First-principles data

[r2SCAN+rVV10] ZnRh2SnO6 (space group P-3m1): magnetic moment = 0.0 μB/atom
[DFT (r2SCAN)] Sr3Sc3Sb4 (space group P4/m): magnetic moment = 0.0 μB/atom
[DFT (r2SCAN)] Ca3CuO4 (space group Pmmm): magnetic moment = 0.0 μB/atom
[r2SCAN+rVV10] MnWSiS6 (space group Pm) (remark: the magnetic order is undecided): magnetic moment = 0.0 μB/atom
[DFT (r2SCAN)] WRu40Si39 (space group I4/m): magnetic moment = 0.0 μB/atom
[DFT (r2SCAN)] TlBiO4 (space group Fdd2): magnetic moment = 0.0 μB/atom
[r2SCAN+rVV10] CoSiTe4 (space group Cmcm) (remark: the magnetic order is undecided): magnetic moment = 0.0 μB/atom
[r2SCAN+rVV10] IrO3 (space group P42/mnm): magnetic moment = 0.0 μB/atom
[r2SCAN+rVV10] LaCuSiTe4 (space group P4/nmm): magnetic moment = 0.0 μB/atom
[r2SCAN+rVV10] AlCO4 (space group Pm) (remark: the magnetic order is undecided): magnetic moment = 0.1 μB/atom
[DFT (r2SCAN)] CaBi2TeSe3 (space group Pm): magnetic moment = 0.0 μB/atom
[DFT (r2SCAN)] TiAu6 (space group C2/m): magnetic moment = 0.0 μB/atom
[r2SCAN+rVV10] WRh3As5 (space group P21): magnetic moment = 0.0 μB/atom
[DFT (r2SCAN)] Ta7C (space group P63/mmc): magnetic moment = 0.0 μB/atom
[DFT (r2SCAN)] Sc4TcRuCdAl (space group P4/mmm): magnetic moment = 0.0 μB/atom
[r2SCAN+rVV10] FrBiPo2 (space group R-3m): magnetic moment = 0.0 μB/atom
[r2SCAN+U] Gd2Ni2O5 (space group R32): magnetic moment = 0.2 μB/atom
[DFT (r2SCAN)] CeFeC2 (space group Cc): magnetic moment = 0.0 μB/atom
[DFT (r2SCAN)] ZnGa2O2 (space group P63/mmc): magnetic moment = 0.0 μB/atom
[DFT (r2SCAN)] ScNb3Mn4Be4 (space group P-4m2): magnetic moment = 0.0 μB/atom
[r2SCANh] ZnZrN2 (space group R-3m): magnetic moment = 0.0 μB/atom
[DFT (r2SCAN)] BaLaCuF7 (space group P-1) (remark: the magnetic order is undecided): magnetic moment = 0.0 μB/atom
[DFT (r2SCAN)] YScF6 (space group R-3m): magnetic moment = 0.0 μB/atom
[r2SCAN+rVV10] NaScTe2 (space group P63/mmc): magnetic moment = 0.0 μB/atom
[r2SCAN+rVV10] Li2Ba4TiTcO6F6 (space group I4/mmm): magnetic moment = 0.0 μB/atom
[DFT (r2SCAN)] SrLa3SbSe4 (space group Pnma): magnetic moment = 0.0 μB/atom
[MS2] HfNb2S2 (space group I4mm): magnetic moment = 0.0 μB/atom
[DFT (r2SCAN)] Mn4Co3Ge (space group P-6m2): magnetic moment = 1.4 μB/atom
[DFT (r2SCAN)] Mn3Be (space group Fm-3m): magnetic moment = 1.0 μB/atom
[r2SCAN+rVV10] Ni2HfZrS6 (space group P3m1): magnetic moment = 0.0 μB/atom
[rev-vdW-DF2] Hf3Te7 (space group P-3): magnetic moment = 0.0 μB/atom
[r2SCAN+rVV10] NbAsS5 (space group C2): magnetic moment = 0.0 μB/atom